Calculated properties

## tetragonal Na1 P1 Sr1 (space group P4/nmm)
PET-OMat-S (machine-learned potential) results
softest optical mode frequency at q = 0 (negative if unstable): 54.37 cm-1

## GaAl3P2As2 (space group R3m)
N12 results
calculated minimum vertical band gap: 1.724 eV

## hexagonal ordered Mo0.5W0.5N (space group P-6m2)
DFT-r2SCAN results
V/N: 11.7 Å3/atom

## VP (space group I41md)
DFT-HSE06 results
softest optical mode frequency at q = 0 (negative if unstable): 240.3 cm-1

## trigonal Al3 As1 Sb2 (space group P3m1), at p = 2 GPa
PBEsol+D3(BJ)+SOC results
calculated minimum vertical band gap: 0.247 eV

## Cs2PbCl5Br (space group I4mm)
DFT-PBEsol results
remark: doubtful
ε(0): 7.4

## monoclinic Al1 Ga2 In1 P3 Sb1 (space group Pm)
DFT-HSE06 results
remark: doubtful: it includes the strain energy of another functional's geometry
ΔE_mix vs. Pm Ga3AlSbP3 and Pm In3AlSbP3: -8.011 meV/atom

## CdSb2PbO6 (space group R3)
DFT-HSE06 results
E_form: -1.03 eV atom⁻¹

## tetragonal Ge3 La1 Pt1 (space group I4mm)
r2SCAN-L results
calculated band-gap energy: 0.00 eV

## Sr3BiBr3 (space group Pm-3m)
DFT-HSE06 results
remark: doubtful: it includes the strain energy of another functional's geometry
E_form: -1.91 eV atom⁻¹

## AlN (space group Fm-3m)
AFQMC results
cohesive energy of the solid: 5.657 eV atom⁻¹
lab value: AlN (P63mc): cohesive energy 266 kcal/mol (atomization energy per formula unit)

## tetragonal Ag1 Pt1 Ti4 (space group P4/mmm)
r2SCAN+SOC results
V/N: 16.6 Å3/atom

## monoclinic Ag1 Cl3 Pb1 (space group Pm)
DFT-PBEsol results
V/N: 31.4 Å3/atom

## tetragonal Ag1 K2 O2 Rb1 (space group I4/mmm)
DFT-PBEsol results
Debye temperature Θ_D from the average sound velocity: 211.5 K

## zinc-blende CdSe (space group F-43m), -1.6% uniaxial strain along [111]
DFT-PBEsol results
strain energy E_s: 1.440 meV/atom
tension-positive uniaxial stress: -0.917 GPa

## rhombohedral La1 Se1 Si1 Y1 (space group R3m)
DFT-PBEsol results
softest optical mode frequency at q = 0 (negative if unstable): 113.6 cm-1

## monoclinic Cu2 Mg1 Se1 Si1 Te3 (space group Cm)
SevenNet-l3i5 (machine-learned potential) results
Hill shear modulus: 18.30 GPa
E_VRH: 48.92 GPa
ν_VRH: 0.337
longitudinal wave velocity of the polycrystalline aggregate: 3.875 km s⁻¹
S-wave velocity of the polycrystalline material: 1.924 km s⁻¹
Debye temperature Θ_D from the average sound velocity: 214.5 K

## Li3LuAs2 (space group P-3m1)
DFT-PBEsol results
softest optical mode frequency at q = 0 (negative if unstable): 111.9 cm-1

## monoclinic At6 F3 La1 Sc2 (space group Cm), cell parameters taken from LaY2F3At6
PET-MAD-S 1.6+D3(BJ) (machine-learned potential) results
remark: doubtful: this method may have relaxed the cell to another structure than the given one
softest optical mode frequency at q = 0 (negative if unstable): 36.99 cm-1

## tetragonal Ca2 Ge3 Ru4 Si1 Sr2 (space group I4mm), ε_biax = +1.6% in the (001) plane
DFT-HSE06 results
mean density of states in a window of roughly ±0.4 eV centred on E_F: 0.251 states/eV per atom
strain energy E_s: 6.651 meV/atom
average in-plane stress (tensile positive): 2.968 GPa

## V3Al (space group P4/mmm), -2.4% biaxial strain in the (100) plane, other dimensions held
DFT-r2SCAN results
average nearest-neighbor distance: 2.543 Å
shortest Al–X distance (X in the first shell): 2.643 Å
longest Al bond length in the first coordination shell: 3.067 Å

## rhombohedral Cd2 Hg2 S1 Te3 (space group R3m)
MACE-MPA-0 (machine-learned potential) results
remark: without LO-TO splitting
maximum zone-center phonon frequency (no LO-TO splitting): 234 cm-1

## SiC (space group P42/mnm), -3% uniaxial strain along [100], other dimensions held
DFT-r2SCAN results
strain energy E_s: 12.02 meV/atom
tension-positive uniaxial stress: -11.83 GPa

## AgPbSeI (space group R3m)
DFT-r2SCAN results
mass density: 7.351 g/cm^3
average nearest-neighbor distance: 2.959 Å
unit-cell parameter a: 4.351 Å
unit-cell parameter c: 21.53 Å
mean distance d_avg of the 6 nearest atoms from the Ag site: 2.999 Å